{"formula": "L12 FeNi3", "sg": "Pm-3m", "xc": "r²SCAN", "largest site-resolved magnetic moment [Bohr magnetons]": 3.19, "saturation magnetization [T]": 1.43, "absolute spin polarisation at the Fermi level [%]": 58, "magnetic energy difference ΔE = E_other − EFM (lowest-energy other order) [meV per magnetic atom]": 101, "experimental value": "ordered moment = 2.97 μB (Cu3Au type (L1_2), for Fe, 298 K, neutron diffraction and magnetization), saturation magnetisation = 1.265 T (300 K)"}